Calculations on random substitution of aluminum by phosphorus in CuAl<sub>2</sub> (copper dialuminide) [No. 140] (9% of Al sites, equivalent to 6.2 per 100 total lattice sites) with DFT-PBEsol yield an rms displacement u<sub>rms</sub> of atoms from their lattice sites of 0.11 Å and a maximum principal strain relative to the perfect crystal at equal volume, in any cell, ±2 percentage points of 1.1 %. Calculations on random substitution of rhodium by rhenium in Rh (metallic rhodium) [No. 225] (concentration of 12.0 per 100 host sites) with DFT-PBEsol yield an rms displacement u<sub>rms</sub> of atoms from their lattice sites of 0.03 Å and a maximum principal strain relative to the perfect crystal at equal volume, in any cell, ±2 percentage points of 0.1 %. Calculations on randomly placed Mo atoms on W sites in WC [P-6m2] (2.9 per 100 lattice sites, or 6% of the W sites) with DFT-PBEsol yield an rms displacement u<sub>rms</sub> of atoms from their lattice sites of 0.00 Å and a maximum principal strain relative to the perfect crystal at equal volume, in any cell, ±2 percentage points of 0.1 %.